Simulation summary

We ran CCSD(T) with measured sublimation enthalpies on the reaction Ru(acac)2(CO)2(g) + 2 Al(CH3)3(g) → Ru(s) + 2 Al(acac)(CH3)2(g) + 3/4 Hacac(g) + 1/4 CO2(g) (Hacac: acetylacetone (enol), acac: acetylacetonate) and found that its 298 K reaction enthalpy is -4.47 eV.
We ran ωB97M-V with measured sublimation enthalpies on the reaction Mo((CH3)3CN)2(N(CH3)2)2(g) + 2 BH3(g) → Mo(s) + 2 BH2N(CH3)2(g) + 3 C2H4(g) + 2 HCN(g) + 3 H2(g) (remark: this method missed its lab check) and found that its 298 K reaction enthalpy is 1.13 eV.